DFT results

Formula	Space group	System	Theory	Bulk modulus [GPa]
Ca2MnS3	No. 164	lattice fixed to that of Ca2MgS3	r²SCAN	68
PdSSi	No. 29	-	PBEsol	138